Calculated properties

Q: What does DFT (r2SCAN) give for ZnPtMg6 (I4/mmm)?
A: The average Bader volume per Mg atom is 13.4 Å3, the average Bader volume per Pt atom is 43.6 Å3 and the average Bader volume per Zn atom is 28.6 Å3.

Task: estimate the DFT (r2SCAN) result for 119Sn Mössbauer spectroscopy of Sn5Ga2Ba5 (C2/m).
Answer: average isomer shift relative to CaSnO3 or SnO2 2.16 mm/s

Q: What does hybrid DFT (HSE06) give for RhRb3F6 (C2/m)?
A: The calculated E_g is 4.70 eV.

Q: What does r2SCAN+rVV10 give for Ba3Bi2 (P-3m1)?
A: The electric field gradient (EFG) V_zz at bismuth nuclei is -0.44 ×10²¹ V/m², the η_Q(Bi) is 0.00, the magnitude of the Bi quadrupole coupling constant is 4.48 MHz and the highest pure quadrupole resonance frequency of bismuth is 0.747 MHz.

Task: estimate the DFT (r2SCAN) result for Sn2La3O (Pnma).
Answer: Sn 5p orbital occupancy per atom 3.0, tin 5p band centre (filled states only, Fermi level at zero) -0.98 eV, O 2p orbital occupancy per atom 4.7 and oxygen 2p band centre (filled states only, Fermi level at zero) -4.44 eV

Task: estimate the DFT (r2SCAN) result for Ga2GeO4 (Ama2).
Answer: C11 106 GPa, C12 28.0 GPa, C13 39.3 GPa, C22 62.6 GPa, C23 23.5 GPa and C33 154 GPa

Q: What does DFT (r2SCAN) give for Pd3Ni2Ti (Cmmm)?
A: The minimum nickel–palladium bond distance d_min is 2.62 Å and the minimum titanium–palladium bond distance d_min is 2.66 Å.

Task: estimate the DFT (r2SCAN) result for InSc2N (P63/mmc).
Answer: magnitude of the In quadrupole coupling constant 533 MHz, highest pure quadrupole resonance frequency of indium 88.8 MHz, electric field gradient (EFG) V_zz at nitrogen nuclei 0.27 ×10²¹ V/m², η_Q(N) 0.00, magnitude of the N quadrupole coupling constant 0.132 MHz and highest pure quadrupole resonance frequency of nitrogen 0.099 MHz

Q: What does r2SCAN+U give for NiS2O8 (R3)?
A: The bulk modulus B is 22 GPa.

Task: estimate the r2SCAN+rVV10 result for C5H5O3N (P-1).
Answer: valence-band separation E_v1 − E_v2 0.03 eV

Task: estimate the DFT (r2SCAN) result for Ni2Rh9Cu (P4/mmm).
Answer: DOS at E_F 0.95 per eV per atom

Q: What does r2SCAN+SOC give for TlTiSbO4 (P21/m)?
A: The r2SCAN gap with SOC is 3.32 eV.

Q: What does DFT (r2SCAN) give for MgBa2SbO6 (Fm-3m)?
A: The average Bader volume per Ba atom is 21.5 Å3, the average Bader volume per Mg atom is 4.7 Å3, the average Bader volume per Sb atom is 8.6 Å3 and the average Bader volume per O atom is 13.5 Å3.

Q: What does DFT (r2SCAN) give for Pt7Nd3Sb4 (C2/m)?
A: The Drude plasma frequency is 3.09 eV, the v_F,rms is 4.12 ×10⁵ m/s, the figure of merit ρ_0λ is 22.7 ×10⁻¹⁶ Ω m², the min. plasma freq. is 2.23 eV, the largest intraband plasma frequency is 3.88 eV and the best-axis ρλ is 15.3 ×10⁻¹⁶ Ω m².

Q: What does DFT (r2SCAN) give for PtPdNiMo (P4mm)?
A: The lightness (L*) is 85, the colour parameter a* is -1, the b* value is -1 and the C* value in CIELAB color space is 1.

Task: estimate the DFT (r2SCAN) result for AlAg2GeS4 (I-4).
Answer: average Bader volume per Ag atom 22.1 Å3, average Bader volume per Al atom 5.4 Å3, average Bader volume per Ge atom 17.3 Å3 and average Bader volume per S atom 28.1 Å3